| Compound | Space group | Case | Functional | Remark | Result |
|---|---|---|---|---|---|
| InGa3AsSb3 | Amm2 | - | r2SCAN+D3(BJ) | doubtful | optical constant k at λ = 589 nm 1.291 |
| Mg8S3O2SeTe2 | Pmm2 | - | DFT (PBEsol) | doubtful | optical constant k at λ = 589 nm 0.082 |
| FeAs | I41md | - | r2SCAN meta-GGA | doubtful: two programs disagree under PBEsol | optical constant k at λ = 589 nm 3.099 |
| Ti₂TaVN₂ | No. 99 | -1.5% isotropic strain within the (100) plane | DFT (PBEsol) | doubtful: two programs disagree under PBEsol | optical constant k at λ = 589 nm 3.262; optical constant k at λ = 193 nm 2.315 |
| Co₃Pt₂PdNi₂ | No. 47 | - | r2SCAN meta-GGA | doubtful: two programs disagree under PBEsol | optical constant k at λ = 589 nm 4.585 |
| ε-FeSi | No. 198 | - | HSE06 hybrid DFT | doubtful: two programs disagree under PBEsol | optical constant k at λ = 589 nm 0.352 |
| ScBiO4 | Cmmm | +1% biaxial strain in the (010) plane | r2SCAN meta-GGA | doubtful: two programs disagree under PBEsol | optical constant k at λ = 589 nm 0.341; refractive index at a wavelength of 193 nm 2.341; optical constant k at λ = 193 nm 1.518 |
| CaReF₆ | No. 148 | -0.8% [0001] uniaxial strain | HSE06 hybrid DFT | - | optical constant k at λ = 589 nm 0.000 |
| Ta₂VO₆ | No. 136 | - | DFT (PBEsol) | not the ground state; doubtful: two programs disagree under PBEsol | optical constant k at λ = 589 nm 0.666; optical constant k at λ = 193 nm 1.454 |
| Ca4Al2Ge2AsP | Pm | on the lattice of Sr4Al2Ge2AsP | r2SCANh | doubtful | optical constant k at λ = 589 nm 1.016 |
| Ca₃In₃Sn₂VO₁₄ | No. 150 | - | HSE06 hybrid DFT | doubtful | optical constant k at λ = 589 nm 0.000 |
| Cr₄NiGaC₂ | No. 187 | - | r2SCAN meta-GGA | doubtful: two programs disagree under PBEsol | optical constant k at λ = 589 nm 3.726 |
| Ti₂WMoS₈ | No. 25 | - | r2SCAN+rVV10 | doubtful | optical constant k at λ = 589 nm 0.681 |
| Li4CdN2 | C2/m | +1.2% biaxial strain in the (0001) plane | r2SCAN+D4 | doubtful | optical constant k at λ = 589 nm 0.223 |
| Ag4C4N4Te3S | Pm | +4.5% biaxial strain in the (001) plane | HSE06 hybrid DFT | doubtful | optical constant k at λ = 589 nm 0.000 |
| MgCd₃Se₂Te₂ | No. 35 | - | DFT (PBEsol) | doubtful | optical constant k at λ = 589 nm 0.214 |
| Hf₃GeO | No. 63 | +2.4% [100] uniaxial strain | r2SCAN meta-GGA | doubtful: two programs disagree under PBEsol | optical constant k at λ = 589 nm 2.840 |
| In₄Al₂Sb₃As₃ | No. 115 | - | TASK | doubtful | optical constant k at λ = 589 nm 0.380 |
| Sb₄Se₂S₃ | No. 15 | - | r2SCAN+D3(BJ) | doubtful | optical constant k at λ = 589 nm 1.170 |
| Al₄GaN₄As | No. 119 | +3% [001] uniaxial strain | MVS | - | optical constant k at λ = 589 nm 0.193; refractive index at a wavelength of 193 nm 3.014; optical constant k at λ = 193 nm 1.750 |
| VNiGe | No. 187 | - | DFT (PBEsol) | doubtful: two programs disagree under PBEsol | optical constant k at λ = 589 nm 2.592 |
| In₂GaP₂As | No. 71 | at 5 GPa | r2SCAN meta-GGA | doubtful | optical constant k at λ = 589 nm 1.642 |
| HfTiFe₃Sb₂ | No. 160 | - | r2SCAN meta-GGA | doubtful: two programs disagree under PBEsol | optical constant k at λ = 589 nm 2.568 |
| Ru₂BiO₆ | No. 162 | +3% isotropic strain within the (0001) plane | r2SCAN meta-GGA | doubtful: two programs disagree under PBEsol | optical constant k at λ = 589 nm 0.711 |
| SrCaTe4 | P4/nbm | - | HSE06 hybrid DFT | doubtful: two programs disagree under PBEsol | optical constant k at λ = 589 nm 0.093 |
| In₄AlP₄Sb | No. 44 | +3% isotropic strain within the (001) plane | DFT (PBEsol) | doubtful | optical constant k at λ = 589 nm 0.973 |
| In₃PAsSb | No. 6 | -1.2% [100] uniaxial strain | DFT (PBEsol) | doubtful | optical constant k at λ = 589 nm 1.505 |
| MgZn₃Se₂Te₂ | No. 35 | - | DFT (PBEsol) | doubtful | optical constant k at λ = 589 nm 0.208 |
| AgGaSO | No. 7 | ordered, space group P1, 50% unlike pairs | DFT (PBEsol) | doubtful | optical constant k at λ = 589 nm 0.272 |
| Nb₃MoC₂N₂ | No. 156 | - | r2SCAN meta-GGA | doubtful: two programs disagree under PBEsol | optical constant k at λ = 589 nm 2.194 |
| YFeGa | P4/nmm | - | r2SCAN meta-GGA | doubtful: two programs disagree under PBEsol | optical constant k at λ = 589 nm 2.686 |
| ordered W₀.₇₅Mo₀.₂₅O₃ | No. 107 | +2.4% [100] uniaxial strain | GW (G0W0@r2SCAN) | doubtful | optical constant k at λ = 589 nm 0.340 |